DFT results

Task: estimate the GGA-PBEsol result for HgPbSe2 [Pnma].
Answer: heat of formation -0.33 eV per atom

Q: What does rev-vdW-DF2 give for CN2OSe2 [P212121]?
A: The mean atomic volume is 18.1 Å^3/atom.

Task: estimate the r²SCAN result for ZnHg3Cd2S6 [Cm] (P = 4 GPa).
Answer: a-axis lattice constant 14.99 Å, unit-cell parameter b 4.017 Å, cell parameter along the c axis 9.658 Å, density 6.426 g/cm3, average nearest-neighbor distance ⟨dNN⟩ 2.437 Å and shortest bond length from Cd to its first coordination sphere 2.496 Å

Task: estimate the HSE result for AlAgIBr3 [P1].
Answer: heat of formation -1.02 eV per atom